Simulation summary

We ran rev-vdW-DF2 on neutral P on the Al site (next to 4 P) in GaAl5P3Sb3 (No. 25) (24-atom cell, from the pure elements) (remark: doubtful: it includes the strain energy of another functional's geometry) and found that its defect formation enthalpy ΔHf is 2.81 eV.

We ran DFT (PBEsol) on the (001) surface of RbSrCl3 (No. 62) (3.8 Å film) and found that its EA is 1.95 eV.

We ran r2SCAN meta-GGA on AgCu3 (P4/nmm) and found that its volume per atom is 13.0 Å^3/atom.

We ran r2SCAN meta-GGA on Sr substituting for Ba (site 2 of 2) in Ba3Sc2BiO9 (P-3m1) (1 in 6) and found that its cell parameter a is 5.903 angstrom, its c-axis lattice parameter is 7.249 angstrom, its average distance from the dopant site to its 12 nearest neighbors is 2.934 angstrom and its lattice volume change on a per-atom basis is -0.910 %.

When the (010) surface of KNO2 (P21/c) (14.3 Å film) is calculated with HSEsol (remark: doubtful: it includes the strain energy of another functional's geometry), the specific surface energy is 0.20 J m⁻².

When NaLiRu2O6 (No. 5) is calculated with RPA@r2SCAN, the E_f is -1.19 eV/atom.

When Ca at the Ba position in BaLaTi2O5 (No. 123) (1 in 4) is calculated with DFT (PBEsol), the substitution energy is 0.54 eV.

We ran HSEsol on the (10-10) surface of La3Rh2CuIn3 (No. 189) (19.5 Å film) and found that its computed band gap is 0.00 eV.

We ran DFT (PBEsol) on the (001) surface of Ta (Im-3m) (11.5 Å film) and found that its mean density of states in a window of roughly ±0.2 eV centred on EF is 1.056 states/eV per atom.

We ran r2SCANh on a neutral Zn-on-P antisite in SrCaZnPAs (Cmc21) (30-atom cell) (remark: doubtful: the result may have an error that comes from the set-up or the analysis) and found that its largest on-site spin moment is 0.153 μB.

We ran r2SCAN meta-GGA on the (100) surface of LaIr2Al2 (No. 129) (10.7 Å film) and found that its work function is 3.91 eV.

We ran ωB97X on neutral P on the Al site (next to 1 P and 3 Sb) in Al5P2AsSb2 (No. 8) (30-atom cell) and found that its computed largest gap near EF is 4.296 eV, its computed energy separation between the highest filled and lowest empty states is 4.296 eV, its net spin magnetisation per cell is 0.000 μB and its largest on-site spin moment is 0.000 μB.